{"formula": "cubic NbPt3 intermetallic", "sg": "Pm-3m", "case": "[001] axis strained uniaxially by +1.5%", "xc": "DFT-r2SCAN", "theoretical density [g/cm³]": 17.88, "mean NN distance [Å]": 2.794, "shortest Nb–neighbor distance in the first coordination shell [Å]": 2.794, "maximum first-shell bond length around niobium [Å]": 2.823, "average transverse strain [%]": -0.549}
{"formula": "cubic UCo4Pb intermetallic", "sg": "F-43m", "xc": "DFT-HSE06", "calculated bandgap energy [eV]": 0.00}
{"formula": "rhombohedral Ca6MoW3O18 (calcium molybdenum tungsten oxide)", "sg": "R3", "xc": "MACE-MPA-0 (machine-learned potential)", "remark": "without LO-TO splitting", "maximum zone-center phonon frequency (no LO-TO splitting) [1/cm]": 787}
{"formula": "tetragonal Hf4CrFe3 intermetallic", "sg": "P4/mmm", "xc": "DFT (LDA)", "electronic density of states near the Fermi level (within about 0.2 eV) [states/eV per atom]": 0.763, "spin polarization near EF [%]": -20.35, "largest local magnetic moment (spin contribution) [Bohr magnetons]": 1.066}